DFT results

orthorhombic PtRhMo [Imm2] was studied in r2SCAN, where its average Bader charge of Mo equals 0.98 e, its average Bader charge of Rh equals -0.32 e and its average Bader charge of Pt equals -0.67 e.